EuPt4Ag (F-43m)
functional: HISS
remark: not the ground state
calculated bandgap energy: 0.00 eV

B5P2AsSb2 (R3m), R3m atomic arrangement with 25% mixed pairs
functional: GGA-PBEsol
calculated bandgap energy: 0.28 eV

CaMgO4 (P-1), P-1 order with 58% unlike pairs
functional: N12-SX
calculated bandgap energy: 5.87 eV

Bi4P4Se8TeS3 (Pm)
functional: HSE06+D3(BJ)
calculated bandgap energy: 0.29 eV